Simulation summary

## HfCoAl in P-62m, (10-10) surface, 11.8 Å film
r2SCAN results
surface energy σ: 2.41 J/m²

## Ba4SnP (101) surface in P4/mmm, 4.6 Å thick film
r2SCAN+SOC results
remark: doubtful: it includes the strain energy of another functional's geometry
surface energy σ: 0.37 J/m²

## BaPdP (11-20) surface in P-6m2, 8.3 Å thick film
PBEsol results
surface energy σ: 0.93 J/m²

## Pt2Ni (001) surface in I4_1/amd, 17.1 Å thick film
r2SCAN+rVV10 results
surface energy σ: 2.79 J/m²

## RaPo3 in P4/mbm, (100) surface, 16.5 Å film
r2SCAN+SOC results
remark: doubtful: it includes the strain energy of another functional's geometry
surface energy σ: 0.26 J/m²

## GdCuO3 (100) surface in Pnma, 6.2 Å thick film
MACE-MPA-0 (machine-learned potential) results
surface energy σ: 0.96 J/m²

## GaAs (100) surface in P4_2/mnm, 6.9 Å thick film
PBEsol+D3(BJ) results
remark: doubtful: it includes the strain energy of another functional's geometry
surface energy σ: 0.68 J/m²
measured: GaAs (F-43m): surface energy 0.87 J/m² ((110) face, fracture energy, fracture experiments)

## Cs2PdBi2 (010) surface in Cmcm, 22.7 Å thick film
r2SCAN results
surface energy σ: 0.15 J/m²

## SrAu4CuGa2 (10-10) surface in R-3m, 3.8 Å thick film
PET-OMat-S (machine-learned potential) results
surface energy σ: 0.71 J/m²

## Sn5HgSe6 (010) surface in C2/m, 6.3 Å thick film
r2SCAN results
remark: doubtful: it includes the strain energy of another functional's geometry
surface energy σ: 0.45 J/m²

## MgY3Ir3Zn2 (010) surface in Amm2, 18.3 Å thick film
SG4 results
remark: doubtful: it includes the strain energy of another functional's geometry
surface energy σ: 1.59 J/m²

## SrPdNiAl5 (100) surface in Imm2, 10.1 Å thick film
optPBE-vdW results
remark: doubtful: it includes the strain energy of another functional's geometry
surface energy σ: 1.29 J/m²

## LaPTe (010) surface in Pnma, 4.0 Å thick film
HSE06 results
remark: doubtful: it includes the strain energy of another functional's geometry
surface energy σ: 0.55 J/m²

## beta-ZrSi (100) surface, 5.6 Å thick film
HISS results
remark: doubtful: it includes the strain energy of another functional's geometry
surface energy σ: 2.56 J/m²

## Ni2AuAgSn4 (010) surface in C2/m, 6.1 Å thick film
PBEsol results
surface energy σ: 1.07 J/m²

## double perovskite Ca2ScSbO6 (010) surface, 8.5 Å thick film
MACE-MPA-0+D3(BJ) (machine-learned potential) results
surface energy σ: 1.68 J/m²